compound & case & theory & remark & result \\
\hline
unsupported (001) nanosheet comprising 6 cationic layers of t-HfO$_2$ (P42/nmc) & indexed on a 3.6 × 3.6 × 5.2 Å cell, with 1 HCl taken up on each face per 25 Å² cell & LDA on r2SCAN+rVV10 geometries & not checked against measurements; the film left that phase as it relaxed, and what it became depends on the search & surface excess energy per unit area relative to the parent crystal and gaseous HCl at 0 K, averaged over both sides 0.199 J/m² \\
unsupported (001) nanosheet comprising 4 cationic layers of t-Hf$_{0.5}$Zr$_{0.5}$O$_2$ (P42/nmc) & indexed on a 3.6 × 3.6 × 5.2 Å cell, Hf and Zr in alternate planes, with 2 × (O replaced by 2 F) on each face per 26 Å² cell & one-shot HSE06 on r2SCAN+rVV10 orbitals and geometries & not checked against measurements; the film left that phase as it relaxed, and what it became depends on the search & area-normalized excess energy ΔE/2A (average of both faces, relative to the crystal and free HF and H$_2$O at 0 K) -1.382 J/m²; relative energy ΔE with the bulk m-phase (P21/c) and isolated HF and H$_2$O at 0 K as reference states -427.3 meV per cation \\